Task: estimate the r²SCAN result for Sr3TaP3O (Pnma).
Answer: r2SCAN gap without the coupling 1.64 eV

Task: estimate the r²SCAN result for UMg3Y2N6 (C2/m, No. 12).
Answer: r2SCAN gap without the coupling 1.45 eV